Computed values

| formula | case | functional | remark | trap energy E_T − E_V for the -1/-2 transition, with respect to the a-InGa3Zn2O8 valence band [eV] |
|---|---|---|---|---|
| interstitial oxygen near the interface between amorphous HfO2 and the underlying amorphous InGa3Zn2O8 | 5.9 Å into the amorphous InGa3Zn2O8 from interface 1, bonded to 1 Ga + 1 O + 1 Zn at charge 0, bonded to 3 Ga at charge -2 | TASK | one site in one model; a metastable level in HSE06; the glass itself may hold the carrier; includes a wider rearrangement of the stack; the defect moves or rebonds away from this site; not converged with the cell's size; its depth differs with its charge; the same calculation in HSE06 missed its lab check | 0.55 |